Computed values

Q: What does r2SCAN meta-GGA give for a Ga atom (bonded to 5 O; to 4 O without the defect; 2.92 Å from the defect) at an O vacancy (charge +2; the missing O was bonded to 3 Ga; nearest metals Ga at 2.4 Å, Ga at 2.7 Å, Ga at 2.9 Å, Ga at 3.3 Å and Ga at 3.5 Å) in a-InGaZnO (In:Ga:Zn = 1:4:1) (remark: such values missed their lab check; a learned potential made the glass)?
A: The quadrupole coupling C_Q of ⁷¹Ga is -32.2 MHz and the field-gradient asymmetry η is 0.46.

Q: What does LAK on r2SCAN geometries give for a Ga atom (bonded to 4 O; to 5 O without the defect; 3.50 Å from the defect) at an O vacancy holding two H (charge 0; as two H on metals; the missing O was bonded to 2 In and 2 Ga; nearest metals Ga at 1.6 Å, Ga at 1.9 Å, In at 2.9 Å, In at 3.4 Å and In at 3.5 Å) in amorphous In-Ga-Zn oxide (In:Ga:Zn = 3:2:1) (remark: such values missed their lab check; a learned potential made the glass; includes a lasting rearrangement of the glass)?
A: The quadrupole coupling C_Q of ⁷¹Ga is 24.5 MHz.

Q: What does r2SCAN meta-GGA give for a Ga atom (bonded to 4 O; 3.92 Å from the defect) at interstitial H (charge +1; as a hydroxyl; nearest metals Ga at 2.3 Å, Ga at 2.4 Å, In at 2.8 Å, Ga at 2.9 Å and In at 3.0 Å) in a-InGaZnO (In:Ga:Zn = 1:2:1) (remark: such values missed their lab check; a learned potential made the glass; includes a lasting rearrangement of the glass)?
A: The quadrupole coupling C_Q of ⁷¹Ga is -12.7 MHz and the field-gradient asymmetry η is 0.16.

Q: What does r2SCAN meta-GGA give for a Ga atom (bonded to 4 O; 3.41 Å from the defect) at an O vacancy holding two H (charge 0; as two H on metals; the missing O was bonded to 1 Ga and 3 Zn; nearest metals Ga at 1.8 Å, Zn at 2.1 Å, Zn at 2.2 Å, Zn at 3.1 Å and Zn at 3.2 Å) in a-GaZnO (Ga:Zn = 1:2) (remark: such values missed their lab check; a learned potential made the glass; includes a lasting rearrangement of the glass)?
A: The quadrupole coupling C_Q of ⁷¹Ga is 16.2 MHz and the field-gradient asymmetry η is 0.03.

Q: What does HSE06 on r2SCAN geometries give for a Ga atom (bonded to 4 O; 2.77 Å from the defect) at interstitial H (charge -1; as H on metal; nearest metals Ga at 1.7 Å, Ga at 1.8 Å, Ga at 2.8 Å, Ga at 3.0 Å and Ga at 3.6 Å) in amorphous Ga-Zn oxide (Ga:Zn = 5:1) (remark: such values missed their lab check; a learned potential made the glass; usually not the lowest form at this charge; includes a lasting rearrangement of the glass)?
A: The quadrupole coupling C_Q of ⁷¹Ga is 22.8 MHz.

Q: What does HSE06 on r2SCAN geometries give for a Ga atom (neighbours O at 1.82, 1.88 and 1.89 Å; H at 1.54 Å; nearest metal Ga at 2.89 Å; 1.54 Å from the defect) at interstitial H (charge -1; as H on metal; nearest metals Ga at 1.5 Å, Ga at 2.5 Å, Ga at 2.8 Å, Ga at 3.0 Å and Ga at 3.2 Å) in amorphous Ga2O3 (remark: such values missed their lab check; a learned potential made the glass; usually not the lowest form at this charge; includes a lasting rearrangement of the glass)?
A: The quadrupole coupling C_Q of ⁷¹Ga is -27.3 MHz and the field-gradient asymmetry η is 0.34.

Task: estimate the r2SCAN meta-GGA result for a Ga atom (bonded to 4 O; 2.84 Å from the defect) at an O vacancy with two H 4.2 and 7.2 Å away (charge +2; as one H on metal and a hydroxyl; the missing O was bonded to 3 Ga; the metals nearest to the vacant site are Ga at 1.9 Å, Ga at 2.2 Å, Ga at 2.3 Å, Ga at 3.0 Å and Ga at 3.0 Å) in a-InGaO (In:Ga = 1:5) (remark: such values missed their lab check; a learned potential made the glass).
Answer: quadrupole coupling C_Q of ⁷¹Ga -15.1 MHz and field-gradient asymmetry η 0.44

Q: What does LAK on r2SCAN geometries give for a Ga atom (bonded to 4 O; 3.09 Å from the defect) at an O vacancy (charge 0; the missing O was bonded to 1 Ga and 2 Zn; nearest metals Zn at 1.4 Å, Ga at 1.7 Å, Zn at 1.9 Å, Ga at 3.1 Å and Ga at 3.4 Å) in a-GaZnO (Ga:Zn = 1:1) (remark: such values missed their lab check; a learned potential made the glass)?
A: The quadrupole coupling C_Q of ⁷¹Ga is 11.1 MHz.

Task: estimate the LAK on r2SCAN geometries result for a Ga atom (bonded to 5 O; 2.87 Å from the defect) at interstitial H (charge +1; as a hydroxyl; nearest metals Ga at 2.5 Å, In at 2.6 Å, Ga at 2.7 Å, In at 2.9 Å and Ga at 2.9 Å) in a-InGaZnO (In:Ga:Zn = 2:3:1) (remark: such values missed their lab check; a learned potential made the glass).
Answer: quadrupole coupling C_Q of ⁷¹Ga -17.6 MHz

Q: What does r2SCAN meta-GGA give for a Ga atom (bonded to 5 O; 2.62 Å from the defect) at an O vacancy with one H 3.6 Å away (charge -1; as H on metal; the missing O was bonded to 1 In and 2 Ga; the metals nearest to the vacant site are In at 1.5 Å, Ga at 1.7 Å, In at 2.5 Å, Ga at 3.0 Å and Ga at 3.3 Å) in a-InGaO (In:Ga = 1:2) (remark: such values missed their lab check; a learned potential made the glass; metals trap two of the electrons, and in HSE06 such forms are almost never as stable as charge +1; the sign means little, as η is near 1)?
A: The quadrupole coupling C_Q of ⁷¹Ga is 22.3 MHz and the field-gradient asymmetry η is 0.98.

Q: What does LAK on r2SCAN geometries give for a Ga atom (bonded to 4 O at 1.80 to 1.86 Å) in amorphous In-Ga-Zn oxide (In:Ga:Zn = 2:1:2) (defect-free, quenched sample 6) (remark: such values missed their lab check; a learned potential made the glass)?
A: The quadrupole coupling C_Q of ⁷¹Ga is -16.0 MHz.

Q: What does r2SCAN with semicore states give for a Ga atom (bonded to 5 O at 1.85 to 2.06 Å) in a-InGaO (In:Ga = 1:1) (sample 8, generated by quenching, no defect introduced) (remark: such values missed their lab check; a learned potential made the glass)?
A: The quadrupole coupling C_Q of ⁷¹Ga is 11.1 MHz.

Task: estimate the r2SCAN meta-GGA result for a Ga atom (neighbours O at 1.89, 1.89, 1.90 and 2.16 Å; H at 1.69 Å; nearest metal Ga at 3.09 Å; 1.69 Å from the defect) at interstitial H (charge -1; as H on metal; nearest metals Ga at 1.7 Å, In at 2.2 Å, In at 2.8 Å, Ga at 2.9 Å and Ga at 3.1 Å) in amorphous In-Ga oxide (In:Ga = 2:1) (remark: such values missed their lab check; a learned potential made the glass; the structure isn't a minimum in HSE06; usually not the lowest form at this charge).
Answer: quadrupole coupling C_Q of ⁷¹Ga -7.4 MHz and field-gradient asymmetry η 0.80

Q: What does LAK on r2SCAN geometries give for a Ga atom (with a share of the trapped electrons; neighbours O at 1.85, 1.90 and 1.90 Å; nearest metal Ga at 2.43 Å; 1.11 Å from the defect) at an O vacancy (charge 0; the missing O was bonded to 1 In and 2 Ga; nearest metals Ga at 1.1 Å, Ga at 1.7 Å, In at 2.6 Å, In at 3.0 Å and Zn at 3.3 Å) in a-InGaZnO (In:Ga:Zn = 2:1:1) (remark: such values missed their lab check; a learned potential made the glass)?
A: The quadrupole coupling C_Q of ⁷¹Ga is 27.1 MHz and the field-gradient asymmetry η is 0.68.

Task: estimate the HSE06 on r2SCAN geometries result for a Ga atom (bonded to 4 O; 2.77 Å from the defect) at an O vacancy holding two H (charge +2; as one H on metal and a hydroxyl; the missing O was bonded to 2 Ga and 1 Zn; nearest metals Ga at 1.8 Å, Zn at 1.9 Å, Ga at 2.8 Å, Ga at 3.2 Å and In at 3.5 Å) in a-InGaZnO (In:Ga:Zn = 10:1:1) (remark: such values missed their lab check; a learned potential made the glass; the sign means little, as η is near 1).
Answer: quadrupole coupling C_Q of ⁷¹Ga -18.4 MHz

Task: estimate the LAK on r2SCAN geometries result for a Ga atom (bonded to 4 O; 3.55 Å from the defect) at an O vacancy (charge +2; the missing O was bonded to 2 Ga and 1 Zn; nearest metals Zn at 2.3 Å, Ga at 2.9 Å, Ga at 2.9 Å, Zn at 3.0 Å and Zn at 3.2 Å) in amorphous Ga-Zn oxide (Ga:Zn = 1:5) (remark: such values missed their lab check; a learned potential made the glass; includes a lasting rearrangement of the glass).
Answer: quadrupole coupling C_Q of ⁷¹Ga 11.9 MHz

Task: estimate the r2SCAN meta-GGA result for a Ga atom (bonded to 4 O; 3.71 Å from the defect) at an O vacancy (charge +2; the missing O was bonded to 3 Ga; nearest metals Ga at 2.0 Å, Ga at 2.5 Å, Ga at 3.1 Å, Ga at 3.5 Å and Ga at 3.5 Å) in a-GaZnO (Ga:Zn = 2:1) (remark: such values missed their lab check; a learned potential made the glass; the sign means little, as η is near 1).
Answer: quadrupole coupling C_Q of ⁷¹Ga 10.6 MHz and field-gradient asymmetry η 0.95

Q: What does LAK on r2SCAN geometries give for a Ga atom (bonded to 4 O at 1.82 to 1.91 Å) in a-InGaZnO (In:Ga:Zn = 1:3:6) (sample 8, generated by quenching, no defect introduced) (remark: such values missed their lab check; a learned potential made the glass)?
A: The quadrupole coupling C_Q of ⁷¹Ga is 16.1 MHz.

Q: What does r2SCAN meta-GGA give for a Ga atom (neighbours O at 1.82, 1.85, 1.88 and 1.90 Å; nearest metal Zn at 2.90 Å; 2.59 Å from the defect) at interstitial H (charge +1; as a hydroxyl; nearest metals Ga at 2.6 Å, In at 2.6 Å, In at 2.8 Å, In at 3.0 Å and In at 3.3 Å) in a-InGaZnO (In:Ga:Zn = 4:1:1) (remark: such values missed their lab check; a learned potential made the glass; the structure isn't a minimum in HSE06; includes a lasting rearrangement of the glass)?
A: The quadrupole coupling C_Q of ⁷¹Ga is 20.6 MHz and the field-gradient asymmetry η is 0.39.

Q: What does r2SCAN meta-GGA give for a Ga atom (bonded to 4 O; 3.13 Å from the defect) at interstitial H (charge +1; as a hydroxyl; nearest metals Zn at 2.3 Å, Ga at 2.3 Å, Zn at 2.8 Å, Ga at 2.9 Å and Ga at 3.0 Å) in a-InGaZnO (In:Ga:Zn = 1:3:2) (remark: such values missed their lab check; a learned potential made the glass; includes a lasting rearrangement of the glass)?
A: The quadrupole coupling C_Q of ⁷¹Ga is 24.7 MHz and the field-gradient asymmetry η is 0.64.

Q: What does HSE06 on r2SCAN geometries give for a Ga atom (bonded to 4 O; 3.29 Å from the defect) at an O vacancy with one H 4.2 Å away (charge -1; as H on metal; the missing O was bonded to 2 In, 1 Ga and 1 Zn; the metals nearest to the vacant site are In at 1.6 Å, In at 2.0 Å, Zn at 2.2 Å, Ga at 3.3 Å and Ga at 3.4 Å) in amorphous InGaZnO4 (remark: such values missed their lab check; a learned potential made the glass; metals trap two of the electrons, and in HSE06 such forms are almost never as stable as charge +1)?
A: The quadrupole coupling C_Q of ⁷¹Ga is -12.1 MHz.

Task: estimate the LAK on r2SCAN geometries result for a Ga atom (bonded to 4 O; 3.62 Å from the defect) at an O vacancy holding one H (charge +1; as H on metal; the missing O was bonded to 1 In, 1 Ga and 2 Zn; nearest metals Zn at 1.8 Å, Zn at 1.9 Å, In at 2.2 Å, Ga at 2.3 Å and Zn at 3.4 Å) in a-InGaZnO (In:Ga:Zn = 2:1:3) (remark: such values missed their lab check; a learned potential made the glass).
Answer: quadrupole coupling C_Q of ⁷¹Ga 14.9 MHz